DFT results

TiNb4In (space group Cm) | DFT (r2SCAN) | area-averaged γ of the equilibrium crystal shape (ECS) 1.97 J/m^2 | flatness of the Wulff construction 1.006 | degree of elongation of the equilibrium particle shape 1.04 | ECS sphericity 0.95 | E_f of a 5 nm nanoparticle 0.282 eV/atom
CdSn2As2 (space group I41/amd, #141) | r2SCAN+rVV10 (remark: with most of the surface rearranged) | area-averaged γ of the equilibrium crystal shape (ECS) 0.52 J/m^2 | percentage of total facet area from the dominant form in the equilibrium morphology 51 % | flatness of the Wulff construction 1 | degree of elongation of the equilibrium particle shape 1.13 | ECS sphericity 0.96 | E_f of a 5 nm nanoparticle 0.032 eV/atom